{"formula": "Bi2Te3-type diindium tritelluride", "case": "two-dimensional structure, thickness of 2 layers", "xc": "DFT-LDA", "density of states within about 0.2 eV of the Fermi level [states/eV per atom]": 0.371}